DFT results

Task: estimate the optB88-vdW//rev-vdW-DF2 result for the formation of Al(N(CH₃)₂)2F* and TaF₄* from Al(N(CH₃)₂)2* and TaF₅* on the Al termination of Al₃Ta(110) (remark: this method puts whole depositions too far uphill).
Answer: energy of reaction with all species adsorbed separately -0.91 eV

Q: What does r2SCAN meta-GGA give for a zirconium monovacancy (VZr) in HfZrO₄ (space group Pc, no. 7) (net magnetization 1 μB (q = -3), 0 μB (q = -4), metastable geometry for q = -4) (remark: one charge is never the lowest (negative U); such values missed their lab check)?
A: The E_rel (q = -3, from the q = -4 geometry) is 0.82 eV, the HR factor, q = -3, starting at the q = -4 geometry is 22, the effective mode energy in charge state -3, one-dimensional -3/-4 configuration coordinate is 30 meV, the E_rel (q = -4, from the q = -3 geometry) is 1.54 eV, the HR factor, q = -4, starting at the q = -3 geometry is 41 and the effective mode energy in charge state -4, one-dimensional -3/-4 configuration coordinate is 33 meV.

Task: estimate the PBEsol on r2SCAN+rVV10 geometries result for a short-circuited Pd(001)/BaTiO₃(001)/Pd(001) capacitor with a tetragonal P4mm film (16 cation planes thick, ending in TiO2 below and BaO above, fcc Pd strained to fit the film, abrupt single-domain model, polarized toward the top interface) (remark: the same calculation in HSE06 missed its lab check).
Answer: electron Schottky barrier height with polarization pointing away from the interface 0.42 eV, n-type SBH (polarization into the interface) 0.60 eV, p-type SBH (polarization away from the interface) 1.40 eV and Schottky barrier for holes Φ_Bp (P toward the contact) 1.23 eV

Task: estimate the r2SCAN meta-GGA result for Ir (space group Fm3̄m, no. 225) (stretched along [111] with all other stress components relaxed to a constant 8 GPa hydrostatic pressure, stress and strain in excess of their hydrostatic values).
Answer: strain enthalpy at 1% tensile strain 3.1 meV per atom, strain enthalpy at 2.5% tensile strain 18.6 meV per atom, strain enthalpy at 5% tensile strain 69.3 meV per atom and strain enthalpy at 7.5% tensile strain 145.5 meV per atom

Task: estimate the PBEsol on r2SCAN geometries result for an Ir atom inserted into amorphous Al₂O₃ (for q = 0, averaged over cells with only the lowest-energy site of each counted) (remark: not checked against measurements; a learned potential made the glass).
Answer: E_sol (ref. bulk Ir) 4.59 eV and incorporation energy relative to an isolated Ir atom -3.78 eV

Q: What does r2SCAN ΔSCF on r2SCAN+rVV10 geometries give for an N atom (bonded to 3 F, and to Hf of the surface) of intact adsorbed NF3 on hydroxylated m-HfO₂(1̄11) with terminal and bridging OH coverages of 2.3 and 2.3 nm⁻² (0.76 nm⁻² coverage) (remark: not checked against measurements; at best metastable, as a reacted form is lower; less sure, as electrons probably drifted into a level that the hole pulls down)?
A: The shift in N 1s core ionisation energy relative to nitrogen attached to 3 F in NF₃ gas is -1.71 eV and the electronic relaxation part of the nitrogen 1s XPS shift, referenced to N attached to 3 F in NF₃ vapour is -2.51 eV.

Task: estimate the LAK on r2SCAN geometries result for an O atom (neighbours Ga at 1.85 Å (which has 4 O), In at 2.14 Å (4 O), Zn at 2.17 Å (4 O), Zn at 2.48 Å (5 O); 1.66 Å from the defect) at an O vacancy (charge +1; the missing O was bonded to 1 In, 1 Ga and 1 Zn; nearest metals In at 1.8 Å, Ga at 2.2 Å, Zn at 2.2 Å, Zn at 2.8 Å and Ga at 3.0 Å) in amorphous InGaZnO4 (cooled at 3 K/ps) (remark: a learned potential made the glass; it may ionize in a larger cell; this form is never the stable one in HSE06).
Answer: s contribution to the local spin moment in the PAW sphere 0.009 electrons and p spin population ρ_p inside the atom's PAW sphere 0.065 electrons

Q: What does HSE06 hybrid DFT give for beryllium on the aluminum site (BeAl) in zinc blende AlP (defect charge of -1)?
A: The diagonal element of the isotropic on-site force-constant matrix of Be is 7.4 eV/Å².

Task: estimate the rev-vdW-DF2//r2SCAN+rVV10 result for the reaction C6H5S* + H2 → PhSH + H* at a full inhibitor layer of benzenethiol (bound by PhSH + OH* → C6H5S* + H2O; 2.7 per nm²) on a-Al₂O₃ (7.2 OH/nm²) (1.11 nm² supercell) (remark: r2SCAN+rVV10 missed its lab check on layers' densities and losses; a higher saddle may lie on the way; one patch of a glass that a learned potential made; the reference surface relaxed to a lower form; the slab has a lower form).
Answer: transition-state energy relative to the separated reactants 1.28 eV

Task: estimate the PBEsol on rescaled r2SCAN geometries result for the interstitial O-O pair in Co (space group Fm3̄m, no. 225) (supercell with 108 lattice sites) (remark: not checked against measurements).
Answer: binding energy E_b in the most energetically favorable arrangement identified (positive values indicate attraction) 0.161 eV

Task: estimate the r2SCAN meta-GGA result for an O atom (neighbours Ga at 1.89 Å (which has 4 O), Zn at 2.17 Å (4 O), In at 2.18 Å (5 O), In at 2.32 Å (5 O); 2.42 Å from the defect) at an O vacancy (charge +2; the missing O was bonded to 2 In, 1 Ga and 1 Zn; nearest metals Zn at 1.9 Å, In at 2.3 Å, In at 2.5 Å, Ga at 2.5 Å and Ga at 3.6 Å) in amorphous 10:1:1 indium-gallium-zinc oxide (remark: such values missed their lab check; a learned potential made the glass).
Answer: C_Q(¹⁷O) -3.16 MHz and electric field gradient asymmetry parameter 0.17

Task: estimate the transition-state theory with Eckart tunneling on PBE0-D3(BJ)//ωB97X-D3(BJ) result for the gas-phase reaction SiCl3(CH2CH2CH3) + SiF(OSiH3)3 → SiFCl2(CH2CH2CH3) + SiCl(OSiH3)3 (second reactant: a molecular model of a fluoride; surface modeled: silica) (remark: not checked against measurements).
Answer: log10 rate constant (cm3 molecule-1 s-1, 100 °C, high-P limit) -40.3, log10 rate constant (cm3 molecule-1 s-1, 200 °C, high-P limit) -35.3, log10 rate constant (cm3 molecule-1 s-1, 300 °C, high-P limit) -32.0 and log10 rate constant (cm3 molecule-1 s-1, 400 °C, high-P limit) -29.7

Task: estimate the ωB97M-V/C-PCM//B3LYP-D4 result for the H₃O⁺-assisted aqueous reaction of HF with the low-k SiOCH model cluster Si(CH₃)₃-OH that breaks the Si–O bond (1 M pre-complexed etchant, +3 explicit H2O, direct reaction, no adduct formed) (remark: this method missed its lab check; the change with temperature is unreliable).
Answer: decadic logarithm of the Eyring–Polanyi rate per bond in s⁻¹ at 80 °C with the pre-formed etchant complex at 1 mol dm⁻³ 3.5

Q: What does r2SCAN meta-GGA give for monoclinic (P21/c) ZrO2 with N on 3.12% of the anion sites and compensating vacancies on 1.56% of the O sites (clamped to the polar phase's (001) plane at -2% biaxial strain, in its own lowest orientation, Zr32O61N2 cell) (remark: not checked against measurements)?
A: The shortest edge length of the pseudo-cubic unit cell is 4.973 Å, the intermediate-length cell edge in the pseudocubic setting is 5.176 Å and the length of the longest pseudocubic cell edge is 5.409 Å.

Q: What does PW6B95-D3(BJ)//ωB97X-D3(BJ) give for the gas-phase protolysis Si(CH3)3(N(CH3)2) + HI → SiI(CH3)3 + HN(CH3)2 (remark: the same calculation in ωB97M-V missed its lab check on activation energies)?
A: The singlet TS enthalpy at 298 K with respect to the isolated reactants (step 2 of 2) is 5.5 kJ/mol.

Task: estimate the r2SCAN + a Boltzmann size-effect model result for HfNi₂Si₂ (space group I4/mmm, no. 139) ((110) single crystal, transport along [11̄0], fully diffuse surface scattering (p = 0)) (remark: not checked against measurements; its bulk resistivity comes from a calculation that missed its lab check).
Answer: ρ(295 K) of a square wire, w = h = 5 nm 34.7 micro-ohm cm, ρ(295 K) of a square wire, w = h = 10 nm 25.7 micro-ohm cm and ρ(295 K) of a square wire, w = h = 20 nm 20.6 micro-ohm cm

Task: estimate the rev-vdW-DF2//r2SCAN+rVV10 result for aniline adsorbed on Si(111), with one CH3 on each top Si atom (molecular adsorption, coverage 0.87 nm⁻²) (remark: not checked against measurements).
Answer: energy of adsorption, negative when adsorption is favorable -0.39 eV

Q: What does r2SCAN meta-GGA give for Co substituting for Al at the (110) antiphase boundary in RhAl (space group Pm3̄m, no. 221) (1/2[11̄1] translation, with the structure then moved off ideal parallel to the fault plane)?
A: The Bader charge on Co at the site closest to the fault plane is 0.35 e, the d_min(Co–X) at the site nearest the fault plane, X = any neighboring atom is 2.57 Å, the Bader charge of Co far from the fault is 0.43 e, the d_NN(Co) far from the fault is 2.6 Å and the relaxation volume at a bulk-like site far from the fault plane is -0.4 Å3.

Task: estimate the r2SCAN meta-GGA result for Pt₅SnP (space group P4/mmm, no. 123) (DFT-r2SCAN optimised crystal structure) (remark: the lattice has imaginary phonons at 295 K in one or more functionals).
Answer: ⟨v_F⟩ 6.04 ×10⁵ m/s

Q: What does RPBE give for C on the Si site at the (113) twin boundary in C54 TiSi₂ (1 solute atom per 0.72 nm², axes chosen with a < b < c) (remark: not checked against measurements; the fracture surfaces are metastable)?
A: The Rice-Wang change in work of separation per solute atom, solute left in its as-cleaved position (negative if embrittling) is -0.12 eV.

Q: What does ωB97M-V//ωB97X-D3(BJ) give for the gas-phase reaction Ru(PF₃)₄⁻ → Ru(PF₃)₃⁻ + PF₃ (remark: not checked against measurements)?
A: The energy change on dissociation at 0 K is 2.16 eV.

Q: What does r2SCAN+rVV10 give for one CH4 molecule in hydrogenated amorphous SiCN with 39 atomic percent hydrogen (simulated as Si₃₆N₂₂C₂₈H₅₄) (at rest in the deepest energy well of a single cell, centered 2.88 Å from the closest atom of the undisturbed matrix, with a closest H–H contact of 2.37 Å) (remark: the glass is a bond-switching model)?
A: The 7th highest guest harmonic frequency in the frozen-host approximation is 1320 cm^-1, the 8th highest guest harmonic frequency in the frozen-host approximation is 1310 cm^-1, the 9th highest guest harmonic frequency in the frozen-host approximation is 1300 cm^-1, the 10th highest guest harmonic frequency in the frozen-host approximation is 180 cm^-1, the 11th highest guest harmonic frequency in the frozen-host approximation is 150 cm^-1 and the 12th highest guest harmonic frequency in the frozen-host approximation is 110 cm^-1.

Task: estimate the ωB97M-V//ωB97X-D3(BJ) result for the gas-phase dissociative ionization e⁻ + GeCl4 → GeCl3 + Cl⁺ + 2 e⁻ (remark: not checked against measurements).
Answer: 0 K thermochemical threshold energy 16.76 eV

Task: estimate the rev-vdW-DF2 on r2SCAN+rVV10 geometries result for one HF molecule in fluorosilicate glass (SiOF) with 7% F (modelled as Si36F8O68) (at one cell's lowest site, centred 2.61 Å from the nearest atom of the undisturbed glass, closest contact H to O 1.71 Å) (remark: not checked against measurements; the glass is a bond-switching model).
Answer: solution energy E_sol (gas-phase reference, negative = bound) -0.37 eV